Zrᵢ⁰ in GaZrSc₂N (P4/mmm) (30-atom supercell) was studied in DFT (r2SCAN), where its density of states within about 0.4 eV of the Fermi level equals 0.506 states/eV per atom.